## substitutional O_N in the a-ZrO2-based stack between TiN(001) electrodes, O excess 5.2 nm⁻², interface 1, electrode-side interfacial plane, coordination 5 Ti, 8.6×10^13 cm^-2
LAK results
remark: one site in one model; not checked against measurements
formation energy with the electron reservoir at the electrode Fermi level and O2 and N2 molecules as the atomic reservoirs: -2.69 eV

## Al on N's site in a stack of amorphous HfO2 between TiN(111) electrodes with 5.2 more O per nm², in the electrode's outer plane at interface 1, at a site bonded to 6 Ti, 8.6×10¹³ per cm²
r2SCAN results
remark: one site in one model; the defect moves or rebonds away from this site; includes a wider rearrangement of the stack; not checked against measurements
formation energy at the electrode's Fermi level (against fcc Al and N2 molecules): 5.87 eV